Simulation summary

amorphous In-Ga-Zn oxide (In:Ga:Zn = 4:1:1), In atom (bonded to 6 O; 3.28 Å from the defect) at an O vacancy holding one H (charge -1; as H on metal; the missing O was bonded to 2 In and 1 Ga; nearest metals In at 1.7 Å, In at 1.8 Å, In at 2.1 Å, In at 3.0 Å and In at 3.6 Å)
functional: r2SCAN
remark: not checked against measurements; a learned potential made the glass; it may ionize in a larger cell; metals trap two of the electrons, and in HSE06 such forms are almost never as stable as charge +1; without the cell's charged background, about 0.2 eV higher per unit of positive charge; with the core hole its sign may differ
initial-state In 1s binding energy relative to the average for indium in the defect-free film: -0.28 eV
defect-induced initial-state shift in the In 1s binding energy of the same atom: 0.09 eV

amorphous indium gallium zinc oxide with an atomic ratio of In:Ga:Zn = 3:1:2, In atom (bonded to 6 O; to 5 O without the defect; 3.86 Å from the defect) at interstitial H (charge +1; as a hydroxyl; nearest metals Zn at 2.3 Å, Zn at 2.3 Å, Zn at 2.5 Å, In at 2.6 Å and In at 2.7 Å)
functional: r2SCAN
remark: not checked against measurements; a learned potential made the glass; without the cell's charged background, about 0.2 eV higher per unit of positive charge; with the core hole its sign may differ
initial-state In 1s binding energy relative to the average for indium in the defect-free film: -0.04 eV
defect-induced initial-state shift in the In 1s binding energy of the same atom: -0.14 eV

amorphous indium gallium zinc oxide with an atomic ratio of In:Ga:Zn = 2:1:2, In atom (bonded to 6 O; 3.79 Å from the defect) at interstitial H (charge -1; as a hydroxyl; nearest metals Zn at 2.5 Å, In at 2.6 Å, Ga at 2.6 Å, Zn at 2.6 Å and Zn at 2.7 Å)
functional: r2SCAN
remark: not checked against measurements; a learned potential made the glass; it may ionize in a larger cell; metals trap two of the electrons, and in HSE06 such forms are almost never as stable as charge +1; without the cell's charged background, about 0.2 eV higher per unit of positive charge; with the core hole its sign may differ
initial-state In 1s binding energy relative to the average for indium in the defect-free film: 0.27 eV
defect-induced initial-state shift in the In 1s binding energy of the same atom: -0.08 eV

amorphous indium gallium zinc oxide with an atomic ratio of In:Ga:Zn = 3:1:1, In atom (neighbours O at 2.07, 2.10, 2.14, 2.18, 2.19 and 2.29 Å; nearest metal Ga at 3.06 Å), no defects, quench #1
functional: r2SCAN
remark: not checked against measurements; a learned potential made the glass
initial-state In 1s binding energy relative to the average for indium in the defect-free film: -0.40 eV